Calculated properties

At the transition-state theory on optB88-vdW//r2SCAN+rVV10 level, the reaction Zr(NMe2)4 → C8H23N4Zr* + H* (by C-H scission, on the surface's metal atoms; Zr(NMe2)4 = tetrakis(dimethylamido)zirconium) on bare TiN(100) surface (1.16 nm² cell, gas at 10 Pa) (remark: r2SCAN+rVV10 missed its lab check on sticking probabilities; assumes that the H is carried off; crowded by its periodic images) shows a log10 of the net rate per site in s⁻¹, ignoring competing reactions (150 °C) of 2.6, a log10 of the net rate per site in s⁻¹, ignoring competing reactions (250 °C) of 4.0, a log10 of the net rate per site in s⁻¹, ignoring competing reactions (350 °C) of 4.1 and a log10 of the net rate per site in s⁻¹, ignoring competing reactions (450 °C) of 4.1. According to transition-state theory on HSE06-D3(BJ)//r2SCAN+rVV10, the reaction O-H* + Mo(C6H6)2 → O-Mo(C6H6)(C6H6·H)* on amorphous HfO₂ with 6.7 OH per 100 Å² of surface (1.19 nm² cell, gas at 10 Pa) (remark: r2SCAN+rVV10 missed its lab check on sticking probabilities; a lower path may exist; a structure isn't fully relaxed; one patch of a glass that a learned potential made; the product can fall back, so it assumes a further step that takes 1 s; with estimated vibrations) has a log10 of the net rate per site in s⁻¹, ignoring competing reactions (150 °C) of -16.0, a log10 of the net rate per site in s⁻¹, ignoring competing reactions (250 °C) of -13.4, a log10 of the net rate per site in s⁻¹, ignoring competing reactions (350 °C) of -13.1 and a log10 of the net rate per site in s⁻¹, ignoring competing reactions (450 °C) of -13.1. At the transition-state theory on ωB97M-V//r2SCAN+rVV10 level, the reaction O-H* + SiMe3(NMe2) → O-SiMe3* + HNMe2 (SiMe3(NMe2) = (dimethylamino)trimethylsilane) on hydroxylated monoclinic ZrO2(-111), with 4.5 bridging OH per nm² (1.33 nm² cell, gas at 10 Pa) (remark: r2SCAN+rVV10 missed its lab check on sticking probabilities; includes a rearrangement of the surface) shows a log10 of the net rate per site in s⁻¹, ignoring competing reactions (150 °C) of -0.3, a log10 of the net rate per site in s⁻¹, ignoring competing reactions (250 °C) of -0.8, a log10 of the net rate per site in s⁻¹, ignoring competing reactions (350 °C) of -1.1 and a log10 of the net rate per site in s⁻¹, ignoring competing reactions (450 °C) of -1.3. According to transition-state theory on r2SCAN+rVV10, the reaction O-[C3H9Si]* + MoCl5 → O-MoCl4* + [C3H9Si]Cl at a full inhibitor layer of (dimethylamino)trimethylsilane (bound by SiMe3(NMe2) + H* → SiC3H9* + C2H7N; 3.9 per nm²), less one molecule per cell, on amorphous Ta2O5 with 4.7 OH per nm² (1.27 nm² cell, gas at 10 Pa) (remark: not checked against measurements; one patch of a glass that a learned potential made; the slab has a lower form; with estimated vibrations) has a log10 of the net rate per site in s⁻¹, ignoring competing reactions (250 °C) of -20.9, a log10 of the net rate per site in s⁻¹, ignoring competing reactions (400 °C) of -16.3 and a log10 of the net rate per site in s⁻¹, ignoring competing reactions (550 °C) of -13.2. According to transition-state theory on optB88-vdW//r2SCAN+rVV10, the reaction N-H* + GeCl4 → N-GeCl3* + HCl on amorphous Si₃N₄ with 4.3×10¹⁴ cm⁻² NH₂ and 4.3×10¹⁴ cm⁻² NH (1.16 nm² cell, gas at 10 Pa) (remark: r2SCAN+rVV10 missed its lab check on sticking probabilities; includes a surface proton's move; its edge-sharing tetrahedra may be unusually reactive; one patch of a glass that a learned potential made; the adsorbed by-product has given its proton to another atom; the slab has a lower form) has a log10 of the net rate per site in s⁻¹, ignoring competing reactions (150 °C) of 3.3, a log10 of the net rate per site in s⁻¹, ignoring competing reactions (250 °C) of 2.7, a log10 of the net rate per site in s⁻¹, ignoring competing reactions (350 °C) of 2.1 and a log10 of the net rate per site in s⁻¹, ignoring competing reactions (450 °C) of 1.7. According to transition-state theory on optB88-vdW//r2SCAN+rVV10, the reaction OH* + Hthd → thd* + H2O (Hthd = 2,2,6,6-tetramethyl-3,5-heptanedione (enol)) on amorphous Al₂O₃ with 7.2 OH per 100 Å² of surface (2.22 nm² cell, gas at 10 Pa) (remark: r2SCAN+rVV10 missed its lab check on sticking probabilities; one patch of a glass that a learned potential made; the slab has a lower form) has a log10 of the net rate per site in s⁻¹, ignoring competing reactions (150 °C) of 4.2, a log10 of the net rate per site in s⁻¹, ignoring competing reactions (250 °C) of 4.2, a log10 of the net rate per site in s⁻¹, ignoring competing reactions (350 °C) of 4.1 and a log10 of the net rate per site in s⁻¹, ignoring competing reactions (450 °C) of 3.7. According to transition-state theory on r2SCAN+rVV10, the reaction [C2H3O2]* + Hf(MeCp)2Me(OMe) → Me* + [C2H3O2]Hf(MeCp)2(OMe)* (Hf(MeCp)2Me(OMe) = methoxo(methyl)bis(methylcyclopentadienyl)hafnium) at a full inhibitor layer of acetic acid (bound by AcOH → C2H3O2* + ½ H2; 7.6 per nm²), less one molecule per cell, on bare Ru(0001) (1.57 nm² cell, gas at 10 Pa) (remark: not checked against measurements; a higher saddle may lie on the way; an unconfirmed saddle; with estimated vibrations) has a log10 of the net rate per site in s⁻¹, ignoring competing reactions (150 °C) of -22.5, a log10 of the net rate per site in s⁻¹, ignoring competing reactions (250 °C) of -19.1 and a log10 of the net rate per site in s⁻¹, ignoring competing reactions (350 °C) of -16.7. According to transition-state theory on optB88-vdW//r2SCAN+rVV10, the reaction [C8H11O2Si]* + Ru(tmm)(CO)3 → [C8H11O2Si]Ru(tmm)(CO)2* + CO (Ru(tmm)(CO)3 = tricarbonyl(trimethylenemethane)ruthenium) at a full inhibitor layer of trimethoxy(phenyl)silane (bound by SiPh(OMe)3 + H* → SiC8H11O2* + CH4O; 2.1 per nm²) on amorphous SiO2 with 4.1 OH per nm² (1.45 nm² cell, gas at 10 Pa) (remark: not checked against measurements; an unconfirmed saddle; one patch of a glass that a learned potential made; the slab has a lower form; with estimated vibrations) has a log10 of the net rate per site in s⁻¹, ignoring competing reactions (150 °C) of -12.6, a log10 of the net rate per site in s⁻¹, ignoring competing reactions (250 °C) of -10.5 and a log10 of the net rate per site in s⁻¹, ignoring competing reactions (350 °C) of -9.1. At the transition-state theory on rev-vdW-DF2//r2SCAN+rVV10 level, the reaction Mo(NMe2)4 → Mo(NMe2)3* + NMe2* (with further changes of bonds; Mo(NMe2)4 = tetrakis(dimethylamido)molybdenum) on native cobalt oxide, modelled as wurtzite CoO(0001) with 5.7 bridging OH/nm² (1.40 nm² cell, gas at 10 Pa) (remark: this method missed its lab check on sticking probabilities; an electron probably moves on adsorption; includes a rearrangement of the surface; its electronic state is in doubt; other bonds change too; the product can fall back, so it assumes a further step that takes 1 s; this method nearly closes the oxide's gap; with estimated vibrations) shows a log10 of the net rate per site in s⁻¹, ignoring competing reactions (150 °C) of 4.2, a log10 of the net rate per site in s⁻¹, ignoring competing reactions (250 °C) of 4.1, a log10 of the net rate per site in s⁻¹, ignoring competing reactions (350 °C) of 3.0 and a log10 of the net rate per site in s⁻¹, ignoring competing reactions (450 °C) of 0.2. At the transition-state theory on rev-vdW-DF2//r2SCAN+rVV10 level, the reaction Hf(NMe2)4 → Hf(NMe2)3* + NMe2* (Hf(NMe2)4 = tetrakis(dimethylamido)hafnium) at a full inhibitor layer of acetylacetone (enol) (bound by Hacac + OH* → C5H7O2* + H2O; 2.8 per nm²) on Cu₂O(100) model of the Cu native oxide, with 5.6 bridging OH sites per nm² (1.43 nm² cell, gas at 10 Pa) (remark: not checked against measurements; a higher saddle may lie on the way; an unconfirmed saddle; in the adsorbed product the ligand only bridges to the surface; the product can fall back, so it assumes a further step that takes 1 s; with estimated vibrations) shows a log10 of the net rate per site in s⁻¹, ignoring competing reactions (150 °C) of -45.7, a log10 of the net rate per site in s⁻¹, ignoring competing reactions (250 °C) of -40.5 and a log10 of the net rate per site in s⁻¹, ignoring competing reactions (350 °C) of -37.0. At the transition-state theory on rev-vdW-DF2//r2SCAN+rVV10 level, the reaction C2H5O* + H2O → EtOH + OH* at a full inhibitor layer of ethanol (bound by EtOH → C2H5O* + ½ H2; 5.9 per nm²) on clean Mo(110) (1.54 nm² cell, gas at 10 Pa) (remark: r2SCAN+rVV10 missed its lab check on layers' densities and losses; a barrierless path may exist; includes a rearrangement of the surface; the loss may only thin the layer; the reference surface relaxed to a lower form) shows a log10 of the net rate per site in s⁻¹, ignoring competing reactions (150 °C) of 3.0, a log10 of the net rate per site in s⁻¹, ignoring competing reactions (250 °C) of 3.5, a log10 of the net rate per site in s⁻¹, ignoring competing reactions (350 °C) of 3.7 and a log10 of the net rate per site in s⁻¹, ignoring competing reactions (450 °C) of 3.6. At the transition-state theory on r2SCAN+rVV10 level, the reaction Mo(CO)6 → Mo(CO)5* + CO* at a full inhibitor layer of trimethoxy(propyl)silane (bound by Si(nPr)(OMe)3 → SiC5H13O2* + CH2O* + ½ H2; 2.0 per nm²), less one molecule per cell, on bare W(110) (1.48 nm² cell, gas at 10 Pa) (remark: not checked against measurements; from a constrained structure, not a true saddle; the reference layer relaxed to a lower form; with estimated vibrations) shows a log10 of the net rate per site in s⁻¹, ignoring competing reactions (150 °C) of 4.2, a log10 of the net rate per site in s⁻¹, ignoring competing reactions (250 °C) of 4.2 and a log10 of the net rate per site in s⁻¹, ignoring competing reactions (350 °C) of 4.1. At the transition-state theory on r2SCAN+rVV10 level, the reaction HfCl4 → HfCl3* + Cl* at a full inhibitor layer of hexanethiol (bound by HexSH → C6H13S* + ½ H2; 6.1 per nm²) on bare Cu(111) (1.48 nm² cell, gas at 10 Pa) (remark: not checked against measurements; a product has no bond to the surface, and might desorb; an inhibitor lifts off the surface, over an unknown barrier; from a constrained structure, not a true saddle; includes a rearrangement of the surface; the inhibitors move aside, over an unknown barrier; the product can fall back, so it assumes a further step that takes 1 s; the top may be a constrained point on the way into the layer; with estimated vibrations) shows a log10 of the net rate per site in s⁻¹, ignoring competing reactions (150 °C) of -21.2, a log10 of the net rate per site in s⁻¹, ignoring competing reactions (250 °C) of -19.5 and a log10 of the net rate per site in s⁻¹, ignoring competing reactions (350 °C) of -18.3. According to transition-state theory on rev-vdW-DF2//r2SCAN+rVV10, the reaction HfCpCl3 → Hf(C5H5)Cl2* + Cl* (HfCpCl3 = trichloro(cyclopentadienyl)hafnium) on bare C54-TiSi₂(001) slab (1.57 nm² cell, gas at 10 Pa) (remark: this method missed its lab check on sticking probabilities; an upper limit; includes a rearrangement of the surface; no saddle was found; other bonds change too; the slab has a lower form) has a log10 of the net rate per site in s⁻¹, ignoring competing reactions (150 °C) of 4.1, a log10 of the net rate per site in s⁻¹, ignoring competing reactions (250 °C) of 4.1, a log10 of the net rate per site in s⁻¹, ignoring competing reactions (350 °C) of 4.1 and a log10 of the net rate per site in s⁻¹, ignoring competing reactions (450 °C) of 4.0. According to transition-state theory on HSE06-D3(BJ)//r2SCAN+rVV10, the reaction Ge2H6 → GeH2(GeH3)* + H* (opening one of the surface's Si-Si bonds) on Si(100)-(2×1), with one Cl on each dimer atom (1.18 nm² cell, gas at 10 Pa) (remark: r2SCAN+rVV10 missed its lab check on sticking probabilities; a lower path may exist; the product can fall back, so it assumes a further step that takes 1 s; with estimated vibrations) has a log10 of the net rate per site in s⁻¹, ignoring competing reactions (150 °C) of -21.6, a log10 of the net rate per site in s⁻¹, ignoring competing reactions (250 °C) of -17.6, a log10 of the net rate per site in s⁻¹, ignoring competing reactions (350 °C) of -16.5 and a log10 of the net rate per site in s⁻¹, ignoring competing reactions (450 °C) of -16.0. According to transition-state theory on rev-vdW-DF2//r2SCAN+rVV10, the reaction [C2H5O]* + MoCl5 → Cl* + [C2H5O]MoCl4 at a full inhibitor layer of ethanol (bound by EtOH + OH* → C2H5O* + H2O; 4.1 per nm²), less one molecule per cell, on amorphous TiO₂ with 4.1 OH per 100 Å² of surface (1.46 nm² cell, gas at 10 Pa) (remark: not checked against measurements; from a constrained structure, not a true saddle; one patch of a glass that a learned potential made; the adsorbed product is only the whole precursor, with a bridging ligand; the products lie above the transition state; with estimated vibrations) has a log10 of the net rate per site in s⁻¹, ignoring competing reactions (250 °C) of 4.1, a log10 of the net rate per site in s⁻¹, ignoring competing reactions (400 °C) of 3.7 and a log10 of the net rate per site in s⁻¹, ignoring competing reactions (550 °C) of 3.0.